According to r2SCAN, Pd6GeAs2 (P-62m) has a ⟨q_Bader⟩(Pd) of -0.10 e, a ⟨q_Bader⟩(Ge) of 0.47 e and a ⟨q_Bader⟩(As) of 0.05 e.
At the r²SCAN+rVV10 level, Ba5Bi3F (I4/mcm) shows a ⟨q_Bader⟩(Ba) of 1.28 e, a ⟨q_Bader⟩(Bi) of -1.84 e and a ⟨q_Bader⟩(F) of -0.89 e.